Simulation summary

SrAg6Sn6 (Immm, #71) | r2SCAN meta-GGA | orbital-resolved DOS at E_F for Sr 4d (eV⁻¹ per Sr atom) 0.32 | orbital-resolved DOS at E_F for Ag 4d (eV⁻¹ per Ag atom) 0.052 | orbital-resolved DOS at E_F for Sn 5s (eV⁻¹ per Sn atom) 0.088 | orbital-resolved DOS at E_F for Sn 5p (eV⁻¹ per Sn atom) 0.39